With r²SCAN, we obtain for Y₂TlN (space group P6₃/mmc) a calculated density of 7.74 g/cc, an E_hull (compound itself excluded from the hull) of 63 meV/atom, an E_coh per atom of 4.94 eV per atom and a DOS(E_F) of 0.52 per eV per atom.
With r2SCAN+U, we obtain for BaSrFe₄O₈ (space group P312) a calculated density of 4.34 g/cc and an E_hull (compound itself excluded from the hull) of 67 meV/atom.
With r²SCAN, we obtain for Na₂Zn₃O₄ (space group C2/m) a calculated density of 4.56 g/cc, an E_hull (compound itself excluded from the hull) of 8 meV/atom and an E_coh per atom of 3.58 eV per atom.
With PBE, we obtain for LiAl2B2 (space group P3m1) a calculated density of 2.26 g/cc, an E_hull (compound itself excluded from the hull) of 82 meV/atom, an E_coh per atom of 4.27 eV per atom and a DOS(E_F) of 0.29 per eV per atom.